First-principles data

formula, symmetry, theory, result
GaPTeSe3, P1, r²SCAN+rVV10 shifted to the HSE06 gap, refractive index at long wavelengths 2.77; electronic permittivity 7.65; refractive index at 589 nm 3.12; birefringence at long wavelengths 0.132; birefringence at 589 nm 0.188; onset of direct absorption at 1 per μm 2.36 eV
TlBi2O4Br, P4/mmm, r2SCAN meta-GGA, mean Bader basin volume (Tl) 15.2 Å³; mean Bader basin volume (Bi) 20.4 Å³; mean Bader basin volume (Br) 33.1 Å³; mean Bader basin volume (O) 12.8 Å³
CaAgSn2Se4, P2/m, r²SCAN+rVV10, permittivity at 633 nm (ε1) 10; permittivity at 633 nm (ε2) 5.5
KFeCl2F, P4/mmm, r²SCAN+U, Neel temperature 142 K; mean field temperature 200 K; Curie Weiss temperature -223 K; magnon bandwidth 26 meV; fastest magnon speed 11 km/s; slowest magnon speed 9.0 km/s
hexagonal dysprosium(III) hydroxide, -, r2SCAN meta-GGA, elastic constant (C11) 123 GPa; elastic constant (C12) 50.1 GPa; elastic constant (C13) 66.3 GPa; elastic constant (C33) 190 GPa; elastic constant (C44) 31.8 GPa
RbK2Mg3H9, R-3m, r²SCAN shifted to the HSE06 gap, refractive index at long wavelengths 1.72; electronic permittivity 2.96; refractive index at 589 nm 1.76; birefringence at long wavelengths 0.017; birefringence at 589 nm 0.020; Abbe number 25
pyrite copper disulfide, -, r2SCAN meta-GGA, states at the Fermi level per eV per atom of its element (Cu 3d) 0.46; states at the Fermi level per eV per atom of its element (S 3p) 0.45
Pd4Cu5Ag, P4/mmm, r2SCAN meta-GGA, volume 13.4 Å³ per atom